Tl2YSb4O12Cl (R-3), (0001) surface, against: water | band alignment (HSE06, as a correction to r2SCAN+rVV10) | height of the HSE06 conduction band edge above the water reduction level at pH 7: -0.22 eV | band-edge overpotential for oxygen evolution χ(O₂) at pH 7 (HSE06): 1.23 eV | limiting driving force for water splitting at pH 7 (HSE06): -0.22 eV
Sc8InSe6S6 (C2/m) | r2SCAN | incompressibility: 49 GPa